Calculated properties

According to r2SCAN+U, PbNi2V2O8 (I41cd) has a density of 5.83 g/cm³ and an energy above competing phases of -12 meV/atom. According to DFT-r2SCAN, rhombohedral Sr3InIrO6 (R-3c) has a density of 7.15 g/cm³, an energy above competing phases of -3 meV/atom and a cohesive energy of 5.21 eV/atom. According to r2SCAN+U, cubic Ca6Fe7V3O24 (I-43d) has a density of 4.01 g/cm³ and an energy above competing phases of -20 meV/atom. As measured, Ca3Fe2(Fe1.5V1.5)O12 (alloy, garnet, Ia-3d) has a density of 4.005 g/cm³ (ceramic, X-ray density). At the DFT-r2SCAN level, CuMg2InSe4 (Cm) shows a density of 4.43 g/cm³, an energy above competing phases of 34 meV/atom and a cohesive energy of 3.46 eV/atom. According to DFT-r2SCAN, monoclinic CoFeS4 (P21/c) has a density of 4.94 g/cm³, an energy above competing phases of 20 meV/atom, a cohesive energy of 4.00 eV/atom and a states at Fermi level of 0.25 per eV per atom. At the r2SCAN+rVV10 level, orthorhombic Mg3TeSe2 (Cmc21) shows a density of 3.51 g/cm³, an energy above competing phases of 20 meV/atom and a cohesive energy of 3.53 eV/atom. At the r2SCAN+rVV10 level, monoclinic Na2Al2(PO4)2(SO4) (Cc) shows a density of 3.00 g/cm³, an energy above competing phases of 24 meV/atom and a cohesive energy of 5.39 eV/atom. According to DFT-r2SCAN, tetragonal SrAuSi3 (I4mm) has a density of 6.31 g/cm³, an energy above competing phases of 77 meV/atom, a cohesive energy of 4.22 eV/atom and a states at Fermi level of 0.24 per eV per atom. According to r2SCAN+D4, Si3Te4 (R-3m) has a density of 5.51 g/cm³, an energy above competing phases of 206 meV/atom and a states at Fermi level of 0.45 per eV per atom. According to DFT-r2SCAN, Gd2ZrO5 (Cmcm) has a density of 6.24 g/cm³, an energy above competing phases of 54 meV/atom and a cohesive energy of 7.19 eV/atom. According to r2SCAN+rVV10, SbSe2 (P-3m1) has a density of 5.83 g/cm³, an energy above competing phases of 57 meV/atom, a cohesive energy of 2.92 eV/atom and a states at Fermi level of 0.52 per eV per atom. At the vdW-DF3-opt2 level, hexagonal NbSe2 (P63mc) shows a density of 6.47 g/cm³, an energy above competing phases of -31 meV/atom and a states at Fermi level of 0.95 per eV per atom. As measured, NbSe2 (hexagonal, high-temperature form) has a density of 6.46 g/cm³. According to DFT-r2SCAN, rhombohedral Al2(CN2)3 (R-3c) has a density of 2.47 g/cm³, an energy above competing phases of 70 meV/atom and a cohesive energy of 5.87 eV/atom. At the DFT-HSE06 level, RuIr2Te6 (C2/m) shows a density of 9.52 g/cm³ and an energy above competing phases of 185 meV/atom. According to DFT-r2SCAN, hexagonal ScPdIn (P-62m) has a density of 7.61 g/cm³, an energy above competing phases of -11 meV/atom, a cohesive energy of 4.32 eV/atom and a states at Fermi level of 0.71 per eV per atom. At the DFT-r2SCAN level, Zr3TlN (Pm-3m) shows a density of 8.90 g/cm³, an energy above competing phases of 122 meV/atom, a cohesive energy of 5.63 eV/atom and a states at Fermi level of 0.85 per eV per atom.